DFT results

Within r²SCAN, Au5AlSn2 (C2/m) is found to have a cell volume per atom of 20.4 Å³/atom.